Sc₂HfAl₉ [P4/mmm] / PBEsol + spin-orbit coupling / ħω_p,a: 5.4 eV / c-axis plasma frequency: 5.3 eV
La₆Sn₃O₂ [I4/mmm] / PBEsol + spin-orbit coupling / plasma frequency ωp: 2.1 eV / Fermi velocity vF (rms): 0.31 ×10⁶ m/s / ħω_ln: 12 meV / coupling-weighted RMS phonon energy: 17 meV / product λ⟨ω²⟩ of electron-phonon coupling strength and mean-square phonon energy: 85 meV² / median phonon energy weighted by α²F(ω)/ω: 12 meV
PtSbS [P2₁3] / r²SCAN / plasma frequency ωp: 2.6 eV / Fermi velocity vF (rms): 0.31 ×10⁶ m/s / ħω_ln: 16 meV / coupling-weighted RMS phonon energy: 21 meV / product λ⟨ω²⟩ of electron-phonon coupling strength and mean-square phonon energy: 260 meV² / median phonon energy weighted by α²F(ω)/ω: 20 meV
ErGa₆ [P4/nbm] / r²SCAN / plasma frequency ωp: 4.8 eV / Fermi velocity vF (rms): 1.01 ×10⁶ m/s / ħω_ln: 8.1 meV / coupling-weighted RMS phonon energy: 11 meV / product λ⟨ω²⟩ of electron-phonon coupling strength and mean-square phonon energy: 74 meV² / median phonon energy weighted by α²F(ω)/ω: 8.1 meV
SrMg₂Pt [Cmcm] / r²SCAN / ħω_p,a: 4.1 eV / ωp (E ∥ b): 3.5 eV / c-axis plasma frequency: 5.1 eV
SrAu₃In₃ [Pmmn] / r²SCAN / plasma frequency ωp: 4.8 eV / Fermi velocity vF (rms): 0.79 ×10⁶ m/s / electronic density of states N(EF) for both spin directions: 0.33 per eV per atom / electron-phonon coupling strength: 0.44 / electron–phonon transport coupling constant λtr: 0.43 / phonon energy at 50% of the integrated transport EPC strength λtr: 6.5 meV
Zr₄N₅ [C2/m] / r²SCAN / plasma frequency ωp: 2.8 eV / Fermi velocity vF (rms): 0.41 ×10⁶ m/s / electronic density of states N(EF) for both spin directions: 0.23 per eV per atom / electron-phonon coupling strength: 0.67 / electron–phonon transport coupling constant λtr: 0.70 / phonon energy at 50% of the integrated transport EPC strength λtr: 36 meV
SrAl4 [I4/mmm] / r²SCAN / ħω_p,a: 5.1 eV / c-axis plasma frequency: 2.4 eV
Sr₂PdPt₂ [Immm] / r²SCAN / plasma frequency ωp: 3.3 eV / Fermi velocity vF (rms): 0.48 ×10⁶ m/s / ħω_ln: 11 meV / coupling-weighted RMS phonon energy: 12 meV / product λ⟨ω²⟩ of electron-phonon coupling strength and mean-square phonon energy: 49 meV² / median phonon energy weighted by α²F(ω)/ω: 11 meV
Zr₄SiN₂ [Cmcm] / r²SCAN / plasma frequency ωp: 2.9 eV / Fermi velocity vF (rms): 0.34 ×10⁶ m/s / ħω_ln: 25 meV / coupling-weighted RMS phonon energy: 33 meV / product λ⟨ω²⟩ of electron-phonon coupling strength and mean-square phonon energy: 560 meV² / median phonon energy weighted by α²F(ω)/ω: 23 meV
vulcanite CuTe / PBEsol + spin-orbit coupling / plasma frequency ωp: 5.2 eV / Fermi velocity vF (rms): 0.81 ×10⁶ m/s / electronic density of states N(EF) for both spin directions: 0.35 per eV per atom / electron-phonon coupling strength: 0.55 / electron–phonon transport coupling constant λtr: 0.86 / phonon energy at 50% of the integrated transport EPC strength λtr: 6.1 meV
ordered Zr₃In₀.₂₅Al₀.₇₅ [P4/mmm] / r²SCAN / ħω_p,a: 3.5 eV / c-axis plasma frequency: 3.3 eV
Hf₂Se [P6₃/mmc] / PBEsol + spin-orbit coupling / ħω_p,a: 2.7 eV / c-axis plasma frequency: 1.4 eV
Hf [P63/mmc] / r²SCAN / plasma frequency ωp: 4.4 eV / Fermi velocity vF (rms): 0.41 ×10⁶ m/s / electronic density of states N(EF) for both spin directions: 1.01 per eV per atom / electron-phonon coupling strength: 0.79 / electron–phonon transport coupling constant λtr: 0.86 / phonon energy at 50% of the integrated transport EPC strength λtr: 12 meV [measured: Hf (hcp, P63/mmc): electron–phonon coupling constant = 0.41 (by McMillan's formula, from Tc and Debye temperature with mu* = 0.17)]
Ho₃Rh₉Sn₃Si₂ [P6̄2m] / r²SCAN / plasma frequency ωp: 2.4 eV / Fermi velocity vF (rms): 0.45 ×10⁶ m/s / electronic density of states N(EF) for both spin directions: 0.18 per eV per atom / electron-phonon coupling strength: 0.20 / electron–phonon transport coupling constant λtr: 0.23 / phonon energy at 50% of the integrated transport EPC strength λtr: 10 meV
RuO₃ [P6₃22] / r²SCAN / plasma frequency ωp: 2.4 eV / Fermi velocity vF (rms): 0.27 ×10⁶ m/s / ħω_ln: 44 meV / coupling-weighted RMS phonon energy: 53 meV / product λ⟨ω²⟩ of electron-phonon coupling strength and mean-square phonon energy: 720 meV² / median phonon energy weighted by α²F(ω)/ω: 49 meV
YPtIn [P-62m] / PBEsol + spin-orbit coupling / plasma frequency ωp: 3.4 eV / Fermi velocity vF (rms): 0.34 ×10⁶ m/s / ħω_ln: 12 meV / coupling-weighted RMS phonon energy: 14 meV / product λ⟨ω²⟩ of electron-phonon coupling strength and mean-square phonon energy: 100 meV² / median phonon energy weighted by α²F(ω)/ω: 13 meV
NiAs-type NiBi [P6₃/mmc] / PBEsol + spin-orbit coupling / ħω_p,a: 5.9 eV / c-axis plasma frequency: 5.2 eV
TiNiSi-type YPdAl / r²SCAN / plasma frequency ωp: 3.5 eV / Fermi velocity vF (rms): 0.45 ×10⁶ m/s / electronic density of states N(EF) for both spin directions: 0.45 per eV per atom / electron-phonon coupling strength: 0.37 / electron–phonon transport coupling constant λtr: 0.37 / phonon energy at 50% of the integrated transport EPC strength λtr: 13 meV
CeCo4B4-type YRh₄B₄ / r²SCAN / plasma frequency ωp: 3.8 eV / Fermi velocity vF (rms): 0.36 ×10⁶ m/s / ħω_ln: 19 meV / coupling-weighted RMS phonon energy: 29 meV / product λ⟨ω²⟩ of electron-phonon coupling strength and mean-square phonon energy: 850 meV² / median phonon energy weighted by α²F(ω)/ω: 15 meV
TaPt₂ [Cmcm] / PBEsol + spin-orbit coupling / plasma frequency ωp: 3.9 eV / Fermi velocity vF (rms): 0.50 ×10⁶ m/s / electronic density of states N(EF) for both spin directions: 0.37 per eV per atom / electron-phonon coupling strength: 0.38 / electron–phonon transport coupling constant λtr: 0.35 / phonon energy at 50% of the integrated transport EPC strength λtr: 12 meV
MnP-type ZrTe [Pnma] / PBEsol + spin-orbit coupling / plasma frequency ωp: 2.2 eV / Fermi velocity vF (rms): 0.31 ×10⁶ m/s / electronic density of states N(EF) for both spin directions: 0.44 per eV per atom / electron-phonon coupling strength: 0.29 / electron–phonon transport coupling constant λtr: 0.30 / phonon energy at 50% of the integrated transport EPC strength λtr: 15 meV
Fe₄Al₃ [I4/mmm] / GGA-PBEsol / spin-resolved plasma frequency ωp (each spin): 1.9 eV / Fermi-level DOS for each spin direction: 0.27 per eV per atom / electron–phonon coupling constant λ for each spin channel: 0.39 / transport e-ph coupling strength for each spin direction: 0.31
Ta5Mo4Mn [P4/mmm] / PBEsol + spin-orbit coupling / plasma frequency ωp: 6.6 eV / Fermi velocity vF (rms): 0.74 ×10⁶ m/s / ħω_ln: 20 meV / coupling-weighted RMS phonon energy: 22 meV / product λ⟨ω²⟩ of electron-phonon coupling strength and mean-square phonon energy: 110 meV² / median phonon energy weighted by α²F(ω)/ω: 21 meV